DFT results

Formula	Symmetry	Case	Theory	Result
AgAl3In2Se8	P-4	-	evGW0@r2SCAN	theoretical direct band gap 2.297 eV; optical transition energy (median) 6.717 eV
Ta3NbO6	P-1	-	hybrid DFT (HSE06)	theoretical direct band gap 1.015 eV
YScCu2Te4	P2/m	-	evGW@r2SCAN	theoretical direct band gap 1.601 eV; optical transition energy (median) 4.385 eV
Mg2Zn3S2Te3	R3m	-	GW (G0W0 from r2SCAN)	theoretical direct band gap 1.924 eV
Si2H2Cl4	P21/c	at 2 GPa	HISS	theoretical direct band gap 6.311 eV
V2WO8	Cmm2	+1% biaxial strain in the (001) plane, other dimensions held	LAK	theoretical direct band gap 1.850 eV
Ba9Te2SeC9	P-62m	-	DFT (r2SCAN)	theoretical direct band gap 1.136 eV
Ge3Cl8	F-43c	at 2 GPa	HSE06+D3(BJ)	theoretical direct band gap 4.957 eV; directionally averaged hole effective mass (harmonic mean) 3.928 m_e
Si3ZrO8	P-42m	-	evGW@r2SCAN	theoretical direct band gap 6.932 eV
C10H2F4O2Se	P-1	-	DFT-LDA	theoretical direct band gap 3.132 eV
HP1-silicon disulfide	-	-1.2% uniaxial strain along [001]	PBEsol0	theoretical direct band gap 5.148 eV
RbVBr6	F-43m	+3% uniaxial strain along [001]	BLYP	theoretical direct band gap 0.305 eV